{"compound": "tetragonal NiPtAl₄", "space_group": "P4/mmm, No. 123", "method": "RPA@r²SCAN", "mixing enthalpy with respect to Fm3̄m PtAl₂ and Fm3̄m NiAl₂ [meV per atom]": 11.84}